First-principles data

We ran DFT-r2SCAN on Mg₂Ag₃Ga in P2/m and found that its plasma frequency ω_p is 6.78 eV, its v_F,rms is 10.9 ×10⁵ m/s, its ρ·λ is 12.4 ×10⁻¹⁶ Ω m², its minimum plasma frequency is 6.46 eV, its largest intraband plasma frequency is 7.19 eV and its product of bulk resistivity and mean free path (ρ_0λ) along the optimal axis is 11.1 ×10⁻¹⁶ Ω m². When Pd₅In₂Sn in I4/mmm is calculated with DFT-r2SCAN, the elastic constant C11 is 220 GPa, the elastic constant C12 is 69.8 GPa, the elastic constant C13 is 141 GPa, the elastic constant C33 is 159 GPa, the elastic constant C44 is 61.2 GPa and the elastic constant C66 is 0.0 GPa.